formula  symmetry  system  method  result
RbH2OF  Pnma  substitutional selenium on the fluorine site, 1 of 8 replaced  DD-RSH-CAM  computed gap between filled and empty levels 4.982 eV; net spin moment of the cell 1 μB; largest spin moment on one atom 0.552 μB
CeFe4B4  P42/n  -  GGA-PBEsol  computed gap between filled and empty levels 0.035 eV
MgHg3Te4  P-43m  substitutional silver on the mercury site, 1 of 12 replaced  SG4  computed gap between filled and empty levels 0.000 eV
Ag3AsS4  Pmn21  -  HSE  computed gap between filled and empty levels 1.652 eV
SC16 GaAs  -  substitutional phosphorus on the arsenic site, 1 of 16 replaced  WC  computed gap between filled and empty levels 0.000 eV
ScAl5N6  P31m  neutral aluminum vacancy (site 2 of 2), supercell of 36 atoms  CAM-B3LYP  computed gap between filled and empty levels 3.836 eV; net spin moment of the cell 3 μB; largest spin moment on one atom 0.618 μB
CdHg7S3Te5  P1  P substituting for Te (site 1 of 5), 1 in 10  HSE  computed gap between filled and empty levels 0.000 eV
Cu3VS4  I-42m  -  vdW-DF2  computed gap between filled and empty levels 0.064 eV
In4N3As  P3m1  neutral N vacancy (site 2 of 3), 32-atom cell  GGA-PBEsol  computed gap between filled and empty levels 0.000 eV
SnGe7  P-4m2  neutral germanium vacancy (site 3 of 4), supercell of 32 atoms  r²SCAN  computed gap between filled and empty levels 0.000 eV
InAl7P2As6  Pm  substitutional cadmium on the aluminum site (site 6 of 7), 1 of 14 replaced  HSE  computed gap between filled and empty levels 0.000 eV
YInSe3  R3c  neutral yttrium vacancy, supercell of 30 atoms  optB86b-vdW  computed gap between filled and empty levels 0.172 eV